DFT results

## In-Ga-O in the amorphous phase (In:Ga at. ratio 3:1), In atom (neighbours O at 2.07, 2.10, 2.11, 2.19 and 2.23 Å; nearest metal In at 3.22 Å; 2.44 Å from the defect) at interstitial H (charge +1; as a hydroxyl; nearest metals In at 2.4 Å, Ga at 2.6 Å, In at 2.7 Å, In at 2.9 Å and Ga at 3.2 Å)
LAK ΔSCF on r2SCAN geometries results
remark: not checked against measurements; a learned potential made the glass; without the cell's charged background, about 0.2 eV higher per unit of positive charge
core-level In 3d binding-energy shift (relative to its element's mean in the defect-free film): 0.70 eV

## gaseous PH2(OMe)⁺, doublet, cation of: methoxyphosphine
ωB97X-D3(BJ) results
zero-point energy: 1.645 eV
lowest harmonic wavenumber: 87 cm-1
highest harmonic wavenumber: 3226 cm-1

## pre-reactive complex for gas-phase ligand exchange between GaF3 and AlH(CH3)2 to form GaHF2 and Al(CH3)2F, multiplicity: singlet
ωB97X-D3(BJ) results
Al-F distance (bond that the reaction forms): 1.76 Å
Al-F Mayer bond order (bond that the reaction forms): 0.71

## vapor-phase NH3 addition to MoO2Br2 producing MoO(NH2)(OH)Br2
PBE0-D3(BJ)//ωB97X-D3(BJ) results
remark: not checked against measurements
activation enthalpy at 298 K (from separated reactants, singlet path): 85.8 kJ/mol

## protonolysis reaction MoCl4 + HN(CH3)2 → Mo(N(CH3)2)Cl3 + HCl in the gas phase
transition-state theory with Eckart tunneling on r2SCAN-D4//ωB97X-D3(BJ) results
remark: the same calculation in ωB97M-V missed its lab check on rates
log10 of the rate constant in cm³ molecule⁻¹ s⁻¹ (100 °C, high-pressure limit): -18.1
log10 of the rate constant in cm³ molecule⁻¹ s⁻¹ (200 °C, high-pressure limit): -17.2
log10 of the rate constant in cm³ molecule⁻¹ s⁻¹ (300 °C, high-pressure limit): -16.5
log10 of the rate constant in cm³ molecule⁻¹ s⁻¹ (400 °C, high-pressure limit): -16.1

## amorphous In-Ga-Zn-O (In:Ga:Zn = 2:2:1), O atom (neighbours Ga at 1.92 Å (which has 4 O), In at 2.15 Å (6 O), In at 2.36 Å (6 O), In at 2.39 Å (6 O); 2.35 Å from the defect) at interstitial H (charge -1; as H on metal; nearest metals Ga at 1.5 Å, Ga at 2.5 Å, In at 2.6 Å, In at 3.0 Å and In at 3.1 Å)
HSE06 ΔSCF on r2SCAN geometries results
remark: not checked against measurements; a learned potential made the glass; usually not the lowest form at this charge; includes a lasting rearrangement of the glass; without the cell's charged background, about 0.2 eV higher per unit of positive charge
core-level O 1s binding-energy shift (relative to its element's mean in the defect-free film): -0.22 eV

## AuAl2 (gold dialuminide) in #225, F diffusing interstitially, exposed to F2 at 1 bar, extrapolated from infinite dilution, ignoring compound formation
r2SCAN + harmonic transition-state theory results
remark: not checked against measurements; the barrier differs much at the rougher settings that chose the path; in at least one functional the barrier is too small to resolve; beyond the dilute limit, so only a formal value
log10 of the permeability in atoms/(m s) (100 °C): 42.4
log10 of the permeability in atoms/(m s) (400 °C): 31.9
log10 of the permeability in atoms/(m s) (800 °C): 27.1

## acetic acid adsorbed on Si(100)-(2×1), with one NH2 and one H on each dimer, and every NH2 on the same side of the row, coverage 0.85 × 10¹⁴ cm⁻², molecular state
ωB97M-V//r2SCAN+rVV10 results
remark: not checked against measurements; at best metastable, as a reacted form is lower in r2SCAN+rVV10
adsorption energy (negative if bound): -0.71 eV

## vapor-phase ligand metathesis of ScCl3 with Zn(C2H5)2 giving Sc(C2H5)Cl2 and Zn(C2H5)Cl
ωB97X-D3(BJ) results
Sc-C distance (new bond in the first product): 2.11 Å
Sc-C Mayer bond order (new bond in the first product): 1.00
Hirshfeld charge on the Sc in the first product: 0.61 e
Zn-Cl distance (new bond in the second product): 2.11 Å
Zn-Cl Mayer bond order (new bond in the second product): 1.02
Hirshfeld charge on the Zn in the second product: 0.50 e

## atomic Cl adsorbed on a free monolayer of WSe2, adsorbate density 0.66 nm^-2
r2SCAN+rVV10 results
deformation energy of the surface: 0.02 eV
interaction energy of the deformed adsorbate and surface: -1.00 eV
nonlocal dispersion term of the adsorption energy: -0.12 eV
zero-point energy change on adsorption: 0.01 eV
highest harmonic wavenumber of the adsorbate: 247 cm-1

## solid Ta(dmamp)2(NtBu)Cl, crystalline molecular solid, P21/c symmetry, primitive-cell Z = 4
rev-vdW-DF2 results
shortest intermolecular Ta-C contact: 4.14 Å

## In2O3 in the amorphous phase, O atom (bonded to 4 In at 2.14 to 2.31 Å), undefected host, quenched structure no. 3
LAK on r2SCAN geometries results
remark: such values missed their lab check; a learned potential made the glass
quadrupole coupling C_Q of ¹⁷O: 5.23 MHz

## H2* dissociation to 2 H* on Rh(211) pre-covered with 15.0 H atoms/nm², in-plane cell area 1.07 nm²
optB88-vdW//rev-vdW-DF2 results
remark: the same calculation in rev-vdW-DF2 missed its lab check on clean surfaces' barriers; getting through the layer probably has a higher barrier; it binds differently on the clean surface
energy of the transition state less that on the clean surface, both relative to the gas: 0.58 eV

## Mg-substituted polar orthorhombic HfO2 with Mg on 9.38% of cation sites and 4.69% of the O sites vacant to compensate it, no applied stress, one SQS realization with cell contents Hf29Mg3O61
HSE06 results
remark: not checked against measurements
theoretical band gap (counting any defect levels): 5.30 eV

## surface reaction Ta(NH)Cl5* → TaCl5* + NH* on the N termination of ε-phase TaN(10-11)
rev-vdW-DF2 results
remark: this method puts whole depositions too far uphill
reaction energy (each species adsorbed separately): -1.20 eV

## TiRuSi in #62, r²SCAN meta-GGA geometry, axes labelled c, a, b from longest to shortest
HSE06 results
remark: its Fermi surface is small, so slight doping could change this greatly
ballistic conductance per area (across the (001) plane): 0.0419 ×10¹⁵ S/m²
ballistic conductance per area (across the (100) plane): 0.0280 ×10¹⁵ S/m²
ballistic conductance per area (across the (010) plane): 0.0363 ×10¹⁵ S/m²
ballistic conductance per area (across the (110) plane): 0.0338 ×10¹⁵ S/m²
ballistic conductance per area (across the (101) plane): 0.0367 ×10¹⁵ S/m²
ballistic conductance per area (across the (011) plane): 0.0398 ×10¹⁵ S/m²

## L12 TaIr3 in Pm-3m, r2SCAN structure
r2SCAN+SOC results
ballistic conductance per area (across the (001) plane): 0.535 ×10¹⁵ S/m²
ballistic conductance per area (across the (110) plane): 0.507 ×10¹⁵ S/m²
ballistic conductance per area (across the (111) plane): 0.517 ×10¹⁵ S/m²

## an O vacancy with added Cl near the interface of amorphous SiO2 on amorphous InGaZnO4 (model 2), 5.7 Å into the amorphous SiO2 from interface 1
HSE06 results
remark: one site in one model; not checked against measurements
binding energy (positive if bound) relative to a free Cl atom (charge +1 before and after): 4.15 eV
binding energy (positive if bound) relative to a free Cl atom (charge 0 before and after): 0.76 eV
binding energy (positive if bound) relative to a free Cl atom (Fermi level at the VBM of amorphous InGaZnO4): 1.23 eV
binding energy (positive if bound) relative to a free Cl atom (Fermi level at mid-gap of amorphous InGaZnO4): 2.54 eV
binding energy (positive if bound) relative to a free Cl atom (Fermi level at the CBM of amorphous InGaZnO4): 1.89 eV

## HCl adsorbed on OH-terminated amorphous HfO2 (6.7 OH nm⁻²), coverage 0.84 × 10¹⁴ cm⁻², molecular state
RPA+rSE@PBEsol//r2SCAN+rVV10 results
remark: not checked against measurements; one small patch, and a learned potential made the glass; at best metastable, as a reacted form is lower in r2SCAN+rVV10
adsorption energy (negative if bound): -0.44 eV

## clean TiN(100) surface, MoCl5 adsorbed on a full inhibitor layer of butanal (bound by butanal → C4H7O* + ½ H2; 5.6 per nm²), less one molecule per cell,, A = 1.78 nm² per cell
transition-state theory on optB88-vdW//r2SCAN+rVV10 results
remark: not checked against measurements; its electronic state is in doubt; the adsorbed precursor is ionized, so this holds only at about one per cell; with estimated vibrations
Arrhenius activation energy of molecular desorption (400 °C): 1.53 eV
log10 of the rate constant of molecular desorption in s⁻¹ (250 °C): 2.1
log10 of the rate constant of molecular desorption in s⁻¹ (400 °C): 5.4
log10 of the rate constant of molecular desorption in s⁻¹ (550 °C): 7.5

## Ag (metallic silver) in #225, freestanding 1.16 nm (110) film, number of atomic layers: 8, T: 300 K, transport axis: [1-10]
PBEsol + non-self-consistent spin-orbit coupling on rescaled r2SCAN geometries results
remark: not checked against measurements
ballistic conductance per width: 14.5 G₀/nm
ballistic conductance per cross-sectional area: 0.981 ×10¹⁵ S/m²
ratio to the bulk's ballistic conductance per area: 1.06
ratio to the bulk's conductivity (at the same constant relaxation time): 0.980

## low-cristobalite SiO2 (101) facet terminated by single silanols at 4.9/nm², Cl atom (in AlClH2N; bonded to Al) of the adsorbed product of the step O-AlCl2* + NH3 → O-AlCl(NH2)* + HCl (earlier: AlCl3 monomer binds at O-H and loses Cl as HCl), 0.61 nm⁻² coverage
r2SCAN+rVV10 results
remark: the product may have lower forms
bond length Cl-Al: 2.14 Å
height above the adsorbate-free surface's top heavy atom: 2.1 Å

## bilayer of α-In2Se3 (fourfold side down) on α-In2Se3 (fourfold side up) in AcBbA BaAcB stacking, anion positions in capital letters, lowest atomic plane first
rev-vdW-DF2 results
remark: not checked against measurements; sensitive to the choice of valence shells
interlayer spacing between the facing atomic planes: 3.091 Å

## amorphous In-Ga-Zn oxide (In:Ga:Zn = 2:1:1), O atom (of a hydroxyl; neighbours In at 2.22 Å (which has 5 O), In at 2.30 Å (6 O), In at 2.45 Å (6 O); H at 0.986 Å; 0.99 Å from the defect) at interstitial H (charge +1; as a hydroxyl; nearest metals In at 2.6 Å, Ga at 2.6 Å, In at 2.6 Å, Ga at 2.6 Å and In at 2.9 Å), 1 eV broadening, energy scale calibrated to ZnO's measured peak
r2SCAN with half a core hole results
remark: not checked against measurements; a learned potential made the glass; includes a lasting rearrangement of the glass
peak cross-section of the O K-edge absorption (1st of 2 peaks): 0.85 Mb
peak cross-section of the O K-edge absorption (2nd of 2 peaks): 1.45 Mb

## aqueous cleavage of the Si-C bond of Si(OH)3-CH2OH (a cluster model of a low-k film, as made or after a plasma) by water, pure water, 3 explicit water molecules added, via the associative pathway
r2SCAN-D4/SMD//B3LYP-D4 results
remark: this method missed its lab check; in ωB97M-V/SMD it lies below a neighboring minimum, so is no barrier from that side
Gibbs energy of the first transition state relative to the separated reactants (Si-O forms and 2 H transfers, 25 °C): 64.3 kJ/mol

## reaction Ni(CH3CH(CH2)CH3)(tmeda)Cl* → Ni(CH3C(CH2)CH3)(tmeda)Cl* + H* on Al/Ni-terminated NiAl(110), tmeda: tetramethylethylenediamine
optB88-vdW//rev-vdW-DF2 results
remark: this method puts whole depositions too far uphill
reaction energy (each species adsorbed separately): 0.25 eV

## bare Ru(0001), C atom (in CH3; bonded to 3 H, and to 3 Ru of the surface) of reacted Pt(MeCp)Me3 (split into C2H6Pt (on Ru), C6H7 (on Ru) and CH3 (on Ru)), coverage 0.99 per nm²
PBEsol ΔSCF on r2SCAN+rVV10 geometries results
remark: not checked against measurements; other products may be lower
core-level C 1s binding-energy shift (relative to C bonded to 3 H and Pt in gaseous Pt(MeCp)Me3, after adding the adsorbate-free surface's work function): 0.08 eV

## single S-for-Cu substitution 3.5 Å under the terminating Al plane of θ-CuAl2(001), sulfur relaxes away from the ideal site
r2SCAN+rVV10 on rescaled rev-vdW-DF2 geometries results
remark: the same calculation in rev-vdW-DF2 missed its lab check on pure metals; a host atom moved far off its site
substitution energy (S taken from gaseous H2S minus H2, Cu returned to solid Cu): 1.72 eV

## antipolar orthorhombic (Pbca) ZrO2 with Ti on 6.25% of the cation sites, clamped to the polar phase's (111) plane at +1% biaxial strain, in its own lowest orientation, one quasi-random Zr30Ti2O64 cell
LDA results
remark: not checked against measurements
shortest edge of the pseudocubic cell: 4.995 Å
middle edge of the pseudocubic cell: 5.034 Å
longest edge of the pseudocubic cell: 5.219 Å

## amorphous HfAl2O5, reaction Al-O + H2O → Al-OH + H-O of one molecule with one Al-O bond, at one 1.77 Å bond picked as typical, with the attacked Al bonded to 4 O, and the leaving O to 2 Al and 1 Hf at angles of 113° and 142° to the bond
r2SCAN+rVV10 results
remark: a learned potential made the glass; the attacked bond doesn't fully break
theoretical gap of the cell at Γ (in the product): 4.67 eV

## N_ad on the S-terminated surface of free-standing monolayer MoSSe (Janus 2H)
HSE06 results
remark: the same atoms are lower as another defect; such sites, shapes and spins missed their lab check
net spin moment (charge +1): 0.0 μB
distance from the N atom to its nearest neighbour, S (charge +1): 1.57 Å
Bader charge of the N atom (charge +1): -1.35 e
net spin moment (charge 0): 1 μB
distance from the N atom to its nearest neighbour, S (charge 0): 1.59 Å
Bader charge of the N atom (charge 0): -1.42 e

## 3.0×10²¹ cm⁻³ Al-doped SiC (polytype 4H, P63mc, C-site dopant fraction 6.25%), periodic array of neutral dopants, site beside 4 Si (hexagonal), at the undoped r2SCAN lattice, site symmetry 3m
r²SCAN results
remark: not checked against measurements; another form is close in energy, and other methods may prefer it
mean nearest-neighbor distance of Al: 2.171 Å
shortest nearest-neighbor distance of Al: 2.166 Å
longest nearest-neighbor distance of Al: 2.173 Å
displacement of Al from the lattice site: 0.09 Å
mean nearest-neighbor distance of the replaced atom in the undoped host: 1.886 Å
mean linear lattice strain if the cell were freed: 1.874 %